r2SCAN meta-GGA gives an O atom (bonded to 3 Ga; 3.15 Å from the defect) at an O vacancy with two H 3.9 and 4.1 Å away (charge 0; as two H on metals; the missing O was bonded to 3 Ga; the metals nearest to the vacant site are Ga at 2.1 Å, Ga at 2.1 Å, Ga at 2.8 Å, Ga at 2.9 Å and Ga at 2.9 Å) in amorphous ternary oxide containing indium and gallium in a mole ratio of 1 to 5 (remark: not checked against measurements; a learned potential made the glass; includes a lasting rearrangement of the glass; with the core hole its sign may differ) an initial-state ΔBE(O 1s) vs. the O mean in the defect-free film of -0.16 eV and an initial-state O 1s core-level binding energy shift relative to the same atom in the defect-free structure of -0.27 eV.
r2SCAN meta-GGA gives an O atom (bonded to 2 In and 2 Zn; 3.69 Å from the defect) at an O vacancy holding one H (charge -1; as H on metal; the missing O was bonded to 1 In and 3 Zn; nearest metals In at 1.7 Å, Zn at 1.9 Å, Zn at 2.0 Å, Zn at 2.2 Å and Zn at 3.1 Å) in amorphous ternary oxide containing indium and zinc in a mole ratio of 1 to 3 (remark: not checked against measurements; a learned potential made the glass; it may ionize in a larger cell; metals trap two of the electrons, and in HSE06 such forms are almost never as stable as charge +1; without the cell's charged background, about 0.2 eV higher per unit of positive charge; with the core hole its sign may differ) an initial-state ΔBE(O 1s) vs. the O mean in the defect-free film of -0.27 eV and an initial-state O 1s core-level binding energy shift relative to the same atom in the defect-free structure of -0.33 eV.
r2SCAN meta-GGA predicts that an O atom (bonded to 3 Ga; 3.32 Å from the defect) at interstitial H (charge +1; as a hydroxyl; nearest metals Ga at 2.4 Å, Ga at 2.5 Å, Ga at 2.7 Å, Ga at 3.0 Å and Ga at 3.5 Å) in Ga2O3 in the amorphous phase (remark: not checked against measurements; a learned potential made the glass; includes a lasting rearrangement of the glass; without the cell's charged background, about 0.2 eV higher per unit of positive charge; with the core hole its sign may differ) has an initial-state ΔBE(O 1s) vs. the O mean in the defect-free film of 0.38 eV and an initial-state O 1s core-level binding energy shift relative to the same atom in the defect-free structure of -0.07 eV.
r2SCAN meta-GGA gives an O atom (bonded to 3 In and 1 Zn; 3.95 Å from the defect) at an O vacancy holding one H (charge -1; as H on metal; the missing O was bonded to 4 In; nearest metals In at 1.9 Å, In at 2.0 Å, In at 2.3 Å, In at 2.9 Å and Zn at 3.7 Å) in amorphous ternary oxide containing indium and zinc in a mole ratio of 5 to 1 (remark: not checked against measurements; a learned potential made the glass; it may ionize in a larger cell; metals trap two of the electrons, and in HSE06 such forms are almost never as stable as charge +1; without the cell's charged background, about 0.2 eV higher per unit of positive charge; with the core hole its sign may differ) an initial-state ΔBE(O 1s) vs. the O mean in the defect-free film of -0.28 eV and an initial-state O 1s core-level binding energy shift relative to the same atom in the defect-free structure of 0.00 eV.
r2SCAN meta-GGA gives an O atom (bonded to 2 In and 2 Ga; 3.00 Å from the defect) at an O vacancy (charge +2; the missing O was bonded to 1 In and 2 Ga; nearest metals In at 2.2 Å, Ga at 2.4 Å, Ga at 3.2 Å, In at 3.7 Å and Ga at 3.8 Å) in amorphous mixed oxide of indium, gallium and zinc in the atomic proportions 3:2:1 (remark: not checked against measurements; a learned potential made the glass; without the cell's charged background, about 0.2 eV higher per unit of positive charge; with the core hole its sign may differ) an initial-state ΔBE(O 1s) vs. the O mean in the defect-free film of 0.11 eV and an initial-state O 1s core-level binding energy shift relative to the same atom in the defect-free structure of 0.26 eV.
r2SCAN meta-GGA predicts that an O atom (bonded to 2 In and 1 Ga; 3.06 Å from the defect) at an O vacancy holding one H (charge -1; as H on metal; the missing O was bonded to 2 In and 1 Ga; nearest metals Ga at 1.9 Å, In at 2.1 Å, In at 2.3 Å, In at 3.2 Å and Ga at 3.3 Å) in amorphous ternary oxide containing indium and gallium in a mole ratio of 2 to 1 (remark: not checked against measurements; a learned potential made the glass; metals trap two of the electrons, and in HSE06 such forms are almost never as stable as charge +1; without the cell's charged background, about 0.2 eV higher per unit of positive charge; with the core hole its sign may differ) has an initial-state ΔBE(O 1s) vs. the O mean in the defect-free film of -0.65 eV and an initial-state O 1s core-level binding energy shift relative to the same atom in the defect-free structure of -0.14 eV.
r2SCAN meta-GGA predicts that an O atom (bonded to 1 In and 2 Zn; to 2 In and 2 Zn without the defect; 2.14 Å from the defect) at an O vacancy (charge 0; the missing O was bonded to 1 In and 2 Zn; nearest metals Zn at 1.9 Å, Zn at 2.0 Å, Ga at 2.7 Å, In at 2.7 Å and Zn at 3.5 Å) in amorphous In-Ga-Zn oxide (In:Ga:Zn = 1:1:2) (remark: not checked against measurements; a learned potential made the glass; with the core hole its sign may differ) has an initial-state ΔBE(O 1s) vs. the O mean in the defect-free film of 0.43 eV and an initial-state O 1s core-level binding energy shift relative to the same atom in the defect-free structure of 0.61 eV.
r2SCAN meta-GGA gives an O atom (bonded to 2 In and 2 Zn; 2.58 Å from the defect) at an O vacancy holding one H (charge -1; as H on metal; the missing O was bonded to 3 In and 1 Zn; nearest metals In at 1.8 Å, In at 2.1 Å, Zn at 2.2 Å, In at 2.3 Å and Ga at 3.2 Å) in amorphous mixed oxide of indium, gallium and zinc in the atomic proportions 2:1:1 (remark: not checked against measurements; a learned potential made the glass; it may ionize in a larger cell; metals trap two of the electrons, and in HSE06 such forms are almost never as stable as charge +1; without the cell's charged background, about 0.2 eV higher per unit of positive charge; with the core hole its sign may differ) an initial-state ΔBE(O 1s) vs. the O mean in the defect-free film of -0.58 eV and an initial-state O 1s core-level binding energy shift relative to the same atom in the defect-free structure of -0.12 eV.
r2SCAN meta-GGA gives an O atom (bonded to 3 In and 1 Zn; 2.88 Å from the defect) at an O vacancy with one H 2.7 Å away (charge -1; as H on metal; the missing O was bonded to 3 In; the metals nearest to the vacant site are Ga at 1.6 Å, In at 2.1 Å, In at 2.1 Å, In at 2.2 Å and In at 3.9 Å) in amorphous mixed oxide of indium, gallium and zinc in the atomic proportions 10:1:1 (remark: not checked against measurements; a learned potential made the glass; it may ionize in a larger cell; metals trap two of the electrons, and in HSE06 such forms are almost never as stable as charge +1; without the cell's charged background, about 0.2 eV higher per unit of positive charge; with the core hole its sign may differ) an initial-state ΔBE(O 1s) vs. the O mean in the defect-free film of 0.25 eV and an initial-state O 1s core-level binding energy shift relative to the same atom in the defect-free structure of -0.02 eV.
r2SCAN meta-GGA predicts that an O atom (bonded to 3 In; 1.97 Å from the defect) at interstitial H (charge -1; as a hydroxyl; nearest metals Ga at 2.4 Å, Ga at 2.4 Å, In at 3.0 Å, In at 3.0 Å and Zn at 3.3 Å) in amorphous In-Ga-Zn oxide (In:Ga:Zn = 3:1:1) (remark: not checked against measurements; a learned potential made the glass; metals trap two of the electrons, and in HSE06 such forms are almost never as stable as charge +1; includes a lasting rearrangement of the glass; without the cell's charged background, about 0.2 eV higher per unit of positive charge; with the core hole its sign may differ) has an initial-state ΔBE(O 1s) vs. the O mean in the defect-free film of 0.33 eV and an initial-state O 1s core-level binding energy shift relative to the same atom in the defect-free structure of 0.10 eV.
r2SCAN meta-GGA gives an O atom (bonded to 1 In and 2 Ga; 3.15 Å from the defect) at interstitial H (charge -1; as H on metal; nearest metals Ga at 1.6 Å, Ga at 1.8 Å, Ga at 2.9 Å, Ga at 3.1 Å and In at 3.2 Å) in amorphous ternary oxide containing indium and gallium in a mole ratio of 1 to 2 (remark: not checked against measurements; a learned potential made the glass; usually not the lowest form at this charge; includes a lasting rearrangement of the glass; without the cell's charged background, about 0.2 eV higher per unit of positive charge; with the core hole its sign may differ) an initial-state ΔBE(O 1s) vs. the O mean in the defect-free film of -0.32 eV and an initial-state O 1s core-level binding energy shift relative to the same atom in the defect-free structure of -0.18 eV.
r2SCAN meta-GGA gives an O atom (bonded to 1 In, 1 Ga and 1 Zn; 3.52 Å from the defect) at interstitial H (charge +1; as a hydroxyl; nearest metals Zn at 2.5 Å, Zn at 2.5 Å, Zn at 2.6 Å, Ga at 3.1 Å and In at 3.6 Å) in amorphous mixed oxide of indium, gallium and zinc in the atomic proportions 1:3:6 (remark: not checked against measurements; a learned potential made the glass; includes a lasting rearrangement of the glass; without the cell's charged background, about 0.2 eV higher per unit of positive charge; with the core hole its sign may differ) an initial-state ΔBE(O 1s) vs. the O mean in the defect-free film of 0.20 eV and an initial-state O 1s core-level binding energy shift relative to the same atom in the defect-free structure of 0.16 eV.
r2SCAN meta-GGA predicts that an O atom (bonded to 3 Ga; 3.17 Å from the defect) (the lower in shift of 2 such) at an O vacancy (charge +2; the missing O was bonded to 3 Ga; nearest metals Ga at 1.9 Å, Ga at 2.8 Å, Ga at 2.9 Å, Ga at 3.1 Å and Ga at 3.6 Å) in amorphous Ga-Zn oxide (Ga:Zn = 5:1) (remark: not checked against measurements; a learned potential made the glass; includes a lasting rearrangement of the glass; without the cell's charged background, about 0.2 eV higher per unit of positive charge; with the core hole its sign may differ) has an initial-state ΔBE(O 1s) vs. the O mean in the defect-free film of 0.14 eV and an initial-state O 1s core-level binding energy shift relative to the same atom in the defect-free structure of 0.17 eV.
r2SCAN meta-GGA predicts that an O atom (neighbours Ga at 1.89 Å (which has 4 O), Zn at 1.91 Å (3 O), Zn at 2.09 Å (4 O), In at 2.33 Å (4 O); 3.5 Å from the defect) at an O vacancy holding one H (charge -1; as H on metal; the missing O was bonded to 3 In; nearest metals In at 1.7 Å, In at 1.8 Å, In at 2.2 Å, Zn at 3.1 Å and In at 3.2 Å) in InGaZnO4 in the amorphous phase (remark: not checked against measurements; a learned potential made the glass; it may ionize in a larger cell; metals trap two of the electrons, and in HSE06 such forms are almost never as stable as charge +1; without the cell's charged background, about 0.2 eV higher per unit of positive charge; with the core hole its sign may differ) has an initial-state ΔBE(O 1s) vs. the O mean in the defect-free film of 0.49 eV and an initial-state O 1s core-level binding energy shift relative to the same atom in the defect-free structure of -0.41 eV.
r2SCAN meta-GGA gives an O atom (bonded to 1 Ga and 3 Zn; 2.83 Å from the defect) at an O vacancy (charge 0; the missing O was bonded to 1 Ga and 3 Zn; nearest metals Zn at 1.2 Å, Ga at 1.4 Å, Zn at 3.0 Å, Zn at 3.2 Å and Ga at 3.2 Å) in amorphous In-Ga-Zn oxide (In:Ga:Zn = 1:3:2) (remark: not checked against measurements; a learned potential made the glass; includes a lasting rearrangement of the glass; with the core hole its sign may differ) an initial-state ΔBE(O 1s) vs. the O mean in the defect-free film of 0.88 eV and an initial-state O 1s core-level binding energy shift relative to the same atom in the defect-free structure of 0.64 eV.
r2SCAN meta-GGA gives an O atom (bonded to 3 Ga and 1 Zn; 2.94 Å from the defect) at interstitial H (charge -1; as H on metal; nearest metals Ga at 1.5 Å, Zn at 2.4 Å, Ga at 2.5 Å, Ga at 2.9 Å and Ga at 3.3 Å) in amorphous ternary oxide containing gallium and zinc in a mole ratio of 2 to 1 (remark: not checked against measurements; a learned potential made the glass; usually not the lowest form at this charge; without the cell's charged background, about 0.2 eV higher per unit of positive charge; with the core hole its sign may differ) an initial-state ΔBE(O 1s) vs. the O mean in the defect-free film of -0.15 eV and an initial-state O 1s core-level binding energy shift relative to the same atom in the defect-free structure of 0.07 eV.